## aqueous cleavage of the Si-O bond of Si(CH3)-O at a corner of the cage Si4O6, whose other corners bear H (a cluster model of a low-k organosilicate) by acid hydrolysis with H3O⁺, 3 further explicit waters, etchant at 1 mol/L, direct path with no adduct
ωB97M-V/C-PCM//B3LYP-D4 results
remark: this method missed its lab check; the change with temperature is unreliable; probably too high, as the hydronium must stay beside the bond
base-10 logarithm of the per-bond Eyring rate in s⁻¹ at 80 °C and an etchant concentration of 1 mol L⁻¹: -0.4
base-10 logarithm of the per-bond Eyring rate in s⁻¹ at 160 °C and an etchant concentration of 1 mol L⁻¹: 0.5

## the aqueous cleavage of the Si-N bond of Si(OH)3-NHSiH3 (a cluster model of silicon nitride) by F⁻, 1 further explicit water, etchant at 1 mol/L, associative path
LC-ωPBE-D3(BJ)/SMD//B3LYP-D4 results
remark: this method missed its lab check; the change with temperature is unreliable; with so few waters the separated reactants lie too high, so the etchant seems too reactive; ωB97M-V's Si-N barriers are far below those from measured etch rates
base-10 logarithm of the per-bond Eyring rate in s⁻¹ at 80 °C and an etchant concentration of 1 mol L⁻¹: 5.3

## wet-etch step in which aqueous OH⁻ breaks the Si-Ge bond of Si(OSiH3)(GeH3)2-GeH3 (cluster model for SiGe with native oxide on top), 3 further explicit waters, etchant at 1 mol/L, associative path
LC-ωPBE-D3(BJ)/SMD//B3LYP-D4 results
remark: this method missed its lab check; the change with temperature is unreliable; rough, as its top isn't a saddle; ωB97M-V's barriers for Ge and SiGe are far above those from measured etch rates
base-10 logarithm of the per-bond Eyring rate in s⁻¹ at 80 °C and an etchant concentration of 1 mol L⁻¹: 5.6

## the aqueous cleavage of the Si-O bond of Si(CH3)2(OH)-OSi(OH)3 (a cluster model of a low-k organosilicate) by water, 3 further explicit waters, in pure water, associative path
r2SCAN-D4/SMD//B3LYP-D4 results
remark: this method missed its lab check; the change with temperature is unreliable
log₁₀(k_TST/s⁻¹) per bond (pure H₂O, 80 °C): -6.2
log₁₀(k_TST/s⁻¹) per bond (pure H₂O, 160 °C): -4.5

## aqueous cleavage of the Si-O bond of SiH-O at a corner of the cage Si4O6, whose other corners bear H (a cluster model of hydrogen silsesquioxane) by F⁻, 3 further explicit waters, etchant at 1 mol/L, associative path
ωB97M-V/C-PCM//B3LYP-D4 results
remark: this method missed its lab check; the change with temperature is unreliable; rough, as its top isn't a saddle
base-10 logarithm of the per-bond Eyring rate in s⁻¹ at 80 °C and an etchant concentration of 1 mol L⁻¹: 4.4

## Si-Si oxidation step for SiGe in aqueous H2O2 (cluster model: SiH2(OH)-Si(SiH3)(GeH3)2), 3 further explicit waters, etchant at 1 mol/L, multistep oxidation
ωB97M-V/C-PCM//B3LYP-D4 results
remark: this method missed its lab check; the change with temperature is unreliable
base-10 logarithm of the per-bond Eyring rate in s⁻¹ at 80 °C and an etchant concentration of 1 mol L⁻¹: -2.3

## Si-N cleavage reaction in the SiN_x wet etch by aqueous H3PO4 (model cluster Si(OH)3-NH2), 3 further explicit waters, etchant at 1 mol/L, associative path
PBE0-D3(BJ)/SMD//B3LYP-D4 results
remark: this method missed its lab check; the change with temperature is unreliable; ωB97M-V's Si-N barriers are far below those from measured etch rates
base-10 logarithm of the per-bond Eyring rate in s⁻¹ at 80 °C and an etchant concentration of 1 mol L⁻¹: 8.9
base-10 logarithm of the per-bond Eyring rate in s⁻¹ at 160 °C and an etchant concentration of 1 mol L⁻¹: 9.7

## Si–H bond cleavage by water, assisted by aqueous H3PO4, in SiH(SiH3)2-H (a cluster model of Si), 3 further explicit waters, etchant at 1 mol/L, direct path with no adduct
r2SCAN-D4/SMD//B3LYP-D4 results
remark: this method missed its lab check; the change with temperature is unreliable
base-10 logarithm of the per-bond Eyring rate in s⁻¹ at 80 °C and an etchant concentration of 1 mol L⁻¹: -5.7
base-10 logarithm of the per-bond Eyring rate in s⁻¹ at 160 °C and an etchant concentration of 1 mol L⁻¹: -4.1

## Si–O bond cleavage in Si(OH)3-OSiF3 (a cluster model of SiO2) by OH⁻ in aqueous solution, 3 further explicit waters, etchant at 1 mol/L, associative path
LC-ωPBE-D3(BJ)/SMD//B3LYP-D4 results
remark: this method missed its lab check; the change with temperature is unreliable
base-10 logarithm of the per-bond Eyring rate in s⁻¹ at 80 °C and an etchant concentration of 1 mol L⁻¹: 4.6

## aqueous-phase reaction of the OH⁻ anion with the cyclic silicon nitride cluster Si(OH)2NH(SiH2NH)2 that breaks the Si–N bond of Si(OH)2-NH, 3 further explicit waters, etchant at 1 mol/L, associative path
LC-ωPBE-D3(BJ)/SMD//B3LYP-D4 results
remark: this method missed its lab check; the change with temperature is unreliable; ωB97M-V's Si-N barriers are far below those from measured etch rates
base-10 logarithm of the per-bond Eyring rate in s⁻¹ at 80 °C and an etchant concentration of 1 mol L⁻¹: 2.8

## Ge-H bond cleavage in Ge(SiH3)2F-H (a cluster model of SiGe) by F⁻ in aqueous solution, 3 further explicit waters, etchant at 1 mol/L, associative path
LC-ωPBE-D3(BJ)/SMD//B3LYP-D4 results
remark: this method missed its lab check; the change with temperature is unreliable; ωB97M-V's barriers for Ge and SiGe are far above those from measured etch rates
base-10 logarithm of the per-bond Eyring rate in s⁻¹ at 80 °C and an etchant concentration of 1 mol L⁻¹: -11.9

## aqueous hydrolysis of the silicon–nitrogen bond by H2O in silicon nitride modeled as the Si(NH2)2F-NH2 cluster, 3 further explicit waters, in pure water, associative path
PBE0-D3(BJ)/SMD//B3LYP-D4 results
remark: this method missed its lab check; the change with temperature is unreliable; ωB97M-V's Si-N barriers are far below those from measured etch rates
log₁₀(k_TST/s⁻¹) per bond (pure H₂O, 80 °C): 3.4
log₁₀(k_TST/s⁻¹) per bond (pure H₂O, 160 °C): 3.2